Computed values

## zincblende gallium monophosphide (space group F$\bar{4}$3m, cubic), nearest-neighbor O$_\text{P}$–O$_\text{P}$ pair, charge -2, atom: Ga with 2 O at 1.97 to 1.99 Å and 2 P at 2.40 to 2.43 Å, 2.0 Å from the defect
r2SCAN ΔSCF results
remark: such values missed their lab check, which had only other elements; one k-point can split like atoms by about 0.3 eV
initial-state component of the gallium 2p XPS chemical shift, referenced to the defect-free host: -0.73 eV
ΔE$_{B}$(Ga 2p) due to final-state effects (vs. the pristine host): 0.36 eV